Crystal & Symmetry & System & Method & Remark & Result & observed \\
\hline
In$_2$Pd$_4$SnSbBi$_2$ & Cm & - & HSE06 hybrid DFT & - & volume 22.5 Å³/atom & - \\
Cu$_3$Ba$_3$Si$_2$ & R-3m & neutral Cu$_{Si}$ center, cell size N$_{atoms}$ = 32 & r2SCAN meta-GGA & - & density of states within about 0.4 eV of the Fermi level 0.451 states/eV per atom & - \\
alpha-copper(II) pyrovanadate & - & - & HISS & not the ground state & net magnetic moment 0.18 μB/atom & - \\
ZnSe & Pmmn & - & HSE06 hybrid DFT & - & theoretical smallest direct gap 2.314 eV & ZnSe (F-43m): band gap = 2.58 eV (298 K) \\
Zn$_2$CaSi$_2$ & I4/mmm & Al$_{Si}$ center, site fraction 1/10 & HSE06 hybrid DFT & - & density of states within about 0.4 eV of the Fermi level 0.155 states/eV per atom & - \\
CuPd$_2$Pt$_6$ & P-6m2 & - & rVV10 & - & density of states within about 0.4 eV of the Fermi level 1.433 states/eV per atom & - \\
thortveitite-type cadmium pyrovanadate & - & - & r2SCAN meta-GGA & - & bulk modulus 96 GPa & - \\
Ag2CuAl2 & Imm2 & (010) surface, 7.5 Å film & r2SCAN meta-GGA & - & surface energy 1.26 J/m2 & - \\
PtIr$_5$ & P4/mmm & - & DFT (PBEsol) & - & bulk modulus 367 GPa & - \\
Rh4Pd & Immm & - & DFT (PBEsol) & - & volume 13.7 Å³/atom & - \\
InCdLiSe$_3$ & Cm & - & MACE-MPA-0 (machine-learned potential) & without LO-TO splitting & highest zone-center phonon frequency 359 cm-1 & - \\
Cd$_2$SPo(110) slab & I-42d & slab thickness = 6.7 Å & HSEsol & - & electron affinity 3.81 eV & - \\